Calculated properties

HSE06 run on monoclinic tungsten diphosphide, (100) slab, film thickness 11.1 Å (remark: doubtful: it includes the strain energy of another functional's geometry) finished: γ_surf = 1.81 J/m²
PBEsol run on Ti8C3P2N3 in P-3m1, No. 164 finished: formation energy = -1.38 eV/atom
HSE06 run on Al8P5Sb3 in Amm2, neutral P vacancy (site 1 of 4), 32-atom cell finished: calculated largest Eg near the Fermi energy = 0.425 eV, calculated HOMO-LUMO gap = 0.425 eV, total spin magnetic moment of the cell = 1 Bohr magnetons, largest local spin magnetic moment μ_spin = 0.080 Bohr magnetons
r²SCAN run on Sr3La3ScSe8 in R-3m, neutral Se vacancy (5-fold site), 30-atom cell finished: density of states within about 0.4 eV of the Fermi energy = 0.457 states/eV per atom
PET-OMat-S (machine-learned potential) run on LaCu2Au in Cmcm finished: Voigt–Reuss–Hill shear modulus = 24.09 GPa, E_VRH = 65.48 GPa, maximum zone-centre phonon frequency ω_max of the modelled cell = 182.3 1/cm, ΔH_mix relative to LaAu3 (P63/mmc) and LaCu3 (P63/mmc) = -25.16 meV per atom, Poisson's ratio (Hill) = 0.359, polycrystalline longitudinal sound velocity = 3.408 km/s
vdW-DF3-opt2 run on Pt3Se4Te2 in Cm, No. 8, 2D sheet, 1L finished: calculated direct band gap = 0.975 eV
SevenNet-l3i5 (machine-learned potential) run on Hf3CuGa3 in C2/m, No. 12 finished: bulk modulus B0 = 124 GPa
MACE-MPA-0 (machine-learned potential) run on Ga2Ti2O7 in P21/c, No. 14, neutral oxygen vacancy (site 1 of 4), supercell size: 44 atoms, reference: pure elements finished: E_form = 4.62 eV